{"compound": "aqueous cleavage of the Si-N bond of Si(NHSiH3)3-NH2 (a cluster model of silicon nitride) by water (helped by acetic acid)", "system": "1 M etchant, 3 more waters treated explicitly, associative channel", "method": "LC-ωPBE-D3(BJ)/SMD//B3LYP-D4", "remark": "this method missed its lab check; the change with temperature is unreliable; ωB97M-V's Si-N barriers are far below those from measured etch rates", "log₁₀(k_TST/s⁻¹) per bond (80 °C, [etchant] = 1 M)": 5.9}